Task: estimate the r²SCAN result for Pt (platinum) [Fm-3m, no. 225] (under uniaxial tension along [110], all other stress components relaxed) (remark: a lower, probably false magnetic state was set aside).
Answer: shortest Pt-Pt distance (among the unstrained crystal's neighbours, at the highest stress) 2.76 Å and longest Pt-Pt distance (among the unstrained crystal's neighbours, at the highest stress) 2.87 Å